With optB88-vdW, we obtain for HfZrBr<sub>4</sub>Cl<sub>4</sub> in No. 3 (remark: doubtful) an electron effective mass of 5.24 m₀.

Calculations on TaAl(11-20) in No. 166 (slab thickness = 8.8 Å) with PBE yield an average nearest-neighbor distance of 2.772 Å, a vertical distance between the film's topmost and bottommost nuclei of 7.125 Å and a smallest interatomic separation of 2.719 Å.